DFT results

HfBi4 [P4/mcc] was studied in r2SCAN+rVV10, where its width of hyperbolic range equals 0.00 eV and its mean interband ε2 from 800 to 2500 nm equals 41.
Within r²SCAN, La6YMg5 [Cmmm] is found to have a width of hyperbolic range of 0.00 eV and a mean interband ε2 from 800 to 2500 nm of 40.
orthorhombic perovskite NaMgF3 was studied in r²SCAN, where its elastic constant (C11) equals 150 GPa, its elastic constant (C12) equals 44.3 GPa, its elastic constant (C13) equals 55.6 GPa, its elastic constant (C22) equals 148 GPa, its elastic constant (C23) equals 39.6 GPa and its elastic constant (C33) equals 128 GPa.
Rb2CoMnCl6 [R-3m] was studied in r2SCAN+U, where its nearest neighbours (Co–Cl) equals 2.46 Å, its nearest neighbours (Mn–Cl) equals 2.53 Å and its nearest neighbours (Rb–Cl) equals 3.52 Å.
Within r2SCAN+rVV10, Cs3RbAu2Sb2 [Pm] is found to have a hole mass (at 15° from [10−1]) of 1.1 m_e, a hole mass (along b) of 2.1 m_e and a hole mass (at 9° from [101]) of 2.7 m_e.
YPdPt4 [P-6m2] was studied in r²SCAN, where its mean Bader charge (Y) equals 1.97 e, its mean Bader charge (Pd) equals -0.23 e and its mean Bader charge (Pt) equals -0.44 e.
Within r2SCAN+rVV10, Ba3Au3As2 [Cmcm] is found to have a states at the Fermi level per eV per atom of its element (Ba 5d) of 0.27, a states at the Fermi level per eV per atom of its element (Au 5d) of 0.044, a states at the Fermi level per eV per atom of its element (As 4s) of 0.013 and a states at the Fermi level per eV per atom of its element (As 4p) of 0.30.
Within r²SCAN, LaRhSi3 [I4mm] is found to have a mean Bader charge (La) of 1.54 e, a mean Bader charge (Rh) of -1.43 e and a mean Bader charge (Si) of -0.04 e.
Within r²SCAN, LaPd2In2 [I4/mmm] is found to have an electrons per atom (filled shells, La 5d) of 1.8, a band centre from the Fermi level (filled shells, La 5d) of -2.11 eV, an electrons per atom (filled shells, La 4f) of 0.2, a band centre from the Fermi level (filled shells, La 4f) of -1.59 eV, an electrons per atom (filled shells, Pd 4d) of 9.3 and a band centre from the Fermi level (filled shells, Pd 4d) of -3.13 eV.
Within r²SCAN, CsKHgO2 [I4mm] is found to have an electrons per atom (filled shells, O 2p) of 5.2 and a band centre from the valence band top (filled shells, O 2p) of -1.36 eV.
Within r2SCAN+rVV10, RbAuBr3 [C2/m] is found to have a hole mass (along b) of 0.18 m_e, a hole mass (at 7° from c) of 0.33 m_e and a hole mass (at 7° from the normal to the bc plane) of 1.4 m_e.
Within r²SCAN, Ti5Mn3 [P4/mmm] is found to have a wavelength (dip in reflectance) of 570 nm and a reflectance (dip in reflectance) of 53 %.